First-principles data

## triclinic BaFe2P2O8 (P1)
HSE06 results
optical dielectric constant: 3.13
index of refraction (n): 1.77
birefringence δ: 0.085
sub-gap reflectivity R: 0.077
electronic polarizability: 16.0 Å³ per formula unit

## cubic perovskite MnKF3
HSE06 results
optical dielectric constant: 2.16
index of refraction (n): 1.47
birefringence δ: 0.000
sub-gap reflectivity R: 0.036
electronic polarizability: 4.91 Å³ per formula unit
experimental value: electronic permittivity 2.1 (cubic, 300 K, infrared reflection), refractive index 1.4464 (cubic, at 605 nm, 298 K)

## orthorhombic HgAg2SiS4 (Pmn21)
HSE06 results
optical dielectric constant: 6.01
index of refraction (n): 2.45
birefringence δ: 0.097
sub-gap reflectivity R: 0.177
electronic polarizability: 26.7 Å³ per formula unit

## monoclinic ScAgSrS3 (P21/m)
HSE06 results
optical dielectric constant: 5.96
index of refraction (n): 2.44
birefringence δ: 0.189
sub-gap reflectivity R: 0.175
electronic polarizability: 19.5 Å³ per formula unit

## monoclinic TaMgF6 (C2/m)
HSE06 results
optical dielectric constant: 2.03
index of refraction (n): 1.43
birefringence δ: 0.003
sub-gap reflectivity R: 0.031
electronic polarizability: 7.09 Å³ per formula unit

## orthorhombic SnSrOTe (Pnma)
HSE06 results
optical dielectric constant: 8.67
index of refraction (n): 2.95
birefringence δ: 0.922
sub-gap reflectivity R: 0.243
electronic polarizability: 17.7 Å³ per formula unit

## CsMnBr3 (P63/mmc)
HSE06 results
optical dielectric constant: 3.25
index of refraction (n): 1.80
birefringence δ: 0.050
sub-gap reflectivity R: 0.082
electronic polarizability: 16.3 Å³ per formula unit

## cubic perovskite RbPbF3 (Pm-3m)
r²SCAN results
remark: has imaginary modes
optical dielectric constant: 2.69
index of refraction (n): 1.64
birefringence δ: 0.000
sub-gap reflectivity R: 0.059
electronic polarizability: 9.50 Å³ per formula unit
highest infrared-active longitudinal optical mode frequency: 372 cm⁻¹

## rhombohedral ReAg2Cl6 (R-3)
r²SCAN+rVV10 and HSE06 results
optical dielectric constant: 4.14
index of refraction (n): 2.03
birefringence δ: 0.050
sub-gap reflectivity R: 0.116
electronic polarizability: 24.7 Å³ per formula unit
highest infrared-active longitudinal optical mode frequency: 333 cm⁻¹

## YInS3 (P21/m)
r²SCAN and r²SCAN+rVV10 results
optical dielectric constant: 5.26
lattice contribution to the static dielectric constant: 9.63
index of refraction (n): 2.29
birefringence δ: 0.037
sub-gap reflectivity R: 0.154
electronic polarizability: 19.1 Å³ per formula unit

## monoclinic Y7LaO12 (C2/c)
HSE06 results
optical dielectric constant: 3.54
index of refraction (n): 1.88
birefringence δ: 0.003
sub-gap reflectivity R: 0.094
electronic polarizability: 33.6 Å³ per formula unit

## monoclinic Sc2MnMg2S6 (C2/m)
HSE06 results
optical dielectric constant: 5.88
index of refraction (n): 2.43
birefringence δ: 0.152
sub-gap reflectivity R: 0.173
electronic polarizability: 31.6 Å³ per formula unit

## PdGeS (Pca21)
r²SCAN results
optical dielectric constant: 22.0
lattice contribution to the static dielectric constant: 7.21
index of refraction (n): 4.69
birefringence δ: 0.310
sub-gap reflectivity R: 0.420
electronic polarizability: 10.8 Å³ per formula unit

## InTiF5 (Immm)
HSE06 results
optical dielectric constant: 2.71
index of refraction (n): 1.65
birefringence δ: 0.057
sub-gap reflectivity R: 0.060
electronic polarizability: 11.6 Å³ per formula unit

## monoclinic Au2CaF12 (C2)
r²SCAN and r²SCAN+rVV10 results
optical dielectric constant: 2.63
lattice contribution to the static dielectric constant: 1.42
index of refraction (n): 1.62
birefringence δ: 0.014
sub-gap reflectivity R: 0.056
electronic polarizability: 17.6 Å³ per formula unit

## triclinic KNdS2O8 (P-1)
r²SCAN results
optical dielectric constant: 2.74
lattice contribution to the static dielectric constant: 5.69
index of refraction (n): 1.66
birefringence δ: 0.079
sub-gap reflectivity R: 0.061
electronic polarizability: 13.9 Å³ per formula unit

## triclinic Zn2AsO5H (P-1)
r²SCAN results
optical dielectric constant: 3.17
lattice contribution to the static dielectric constant: 5.20
index of refraction (n): 1.78
birefringence δ: 0.063
sub-gap reflectivity R: 0.079
electronic polarizability: 10.4 Å³ per formula unit
experimental value: refractive index 1.771 (paradamite, at 589 nm); Zn2AsO5H (adamite, Pnnm): size of the birefringence 0.049 (at 589 nm)

## orthorhombic CoB4O7 (Cmcm)
r²SCAN+U and HSE06 results
optical dielectric constant: 3.17
lattice contribution to the static dielectric constant: 5.88
index of refraction (n): 1.78
birefringence δ: 0.044
sub-gap reflectivity R: 0.079
electronic polarizability: 9.10 Å³ per formula unit

## calcite-type MgCO3
r²SCAN results
optical dielectric constant: 2.66
lattice contribution to the static dielectric constant: 3.86
index of refraction (n): 1.63
birefringence δ: 0.177
sub-gap reflectivity R: 0.058
electronic polarizability: 3.95 Å³ per formula unit
experimental value: refractive index 1.634 (calcite type, geometric mean of ordinary (twice) and extraordinary indices), size of the birefringence 0.2 (magnesite, at 589 nm)

## trigonal Ge2Sb2Se5 (P-3m1)
r²SCAN and r²SCAN+rVV10 results
remark: has imaginary modes
optical dielectric constant: 28.0
index of refraction (n): 5.30
birefringence δ: 1.272
sub-gap reflectivity R: 0.466
electronic polarizability: 48.1 Å³ per formula unit
highest infrared-active longitudinal optical mode frequency: 208 cm⁻¹

## CrSnSbO6 (P42nm)
HSE06 results
optical dielectric constant: 4.20
index of refraction (n): 2.05
birefringence δ: 0.129
sub-gap reflectivity R: 0.118
electronic polarizability: 12.5 Å³ per formula unit

## cubic AlCoFeTi (F-43m)
r²SCAN results
optical dielectric constant: 35.6
lattice contribution to the static dielectric constant: 17.4
index of refraction (n): 5.97
birefringence δ: 0.000
sub-gap reflectivity R: 0.508
electronic polarizability: 10.5 Å³ per formula unit

## MgHfO3 (R-3)
r²SCAN results
optical dielectric constant: 3.71
lattice contribution to the static dielectric constant: 10.2
index of refraction (n): 1.93
birefringence δ: 0.136
sub-gap reflectivity R: 0.100
electronic polarizability: 6.49 Å³ per formula unit

## trigonal GaSiSe3 (P-31m)
r²SCAN and r²SCAN+rVV10 results
optical dielectric constant: 8.58
lattice contribution to the static dielectric constant: 7.85
index of refraction (n): 2.93
birefringence δ: 0.777
sub-gap reflectivity R: 0.241
electronic polarizability: 19.7 Å³ per formula unit